Calculated properties

- Co<sub>3</sub>Ni<sub>3</sub>S<sub>8</sub> (R-3m, no. 166): DFT (r2SCAN) computed VBM–CBM gap 0.00 eV
- MnKCsBr<sub>4</sub> (P2<sub>1</sub>/m, no. 11): r²SCAN+U+rVV10 computed VBM–CBM gap 4.12 eV
- V<sub>2</sub>O<sub>3</sub>F (Imma, no. 74): hybrid DFT (HSE06) computed VBM–CBM gap 1.86 eV
- CrSb<sub>2</sub>S<sub>4</sub>Br (C2/m, no. 12): r²SCAN+rVV10 computed VBM–CBM gap 1.16 eV
- TiP<sub>4</sub>O<sub>12</sub> (Pbcn, no. 60): hybrid DFT (HSE06) computed VBM–CBM gap 4.62 eV
- C14H10BrF3O4 (P-1): hybrid DFT (HSE06) computed VBM–CBM gap 3.56 eV
- Sr<sub>2</sub>As<sub>6</sub>O<sub>11</sub> (P1, no. 1): DFT (r2SCAN) computed VBM–CBM gap 3.47 eV
- CuNi<sub>2</sub>P<sub>2</sub>O<sub>8</sub> (P-1, no. 2): hybrid DFT (HSE06) computed VBM–CBM gap 3.90 eV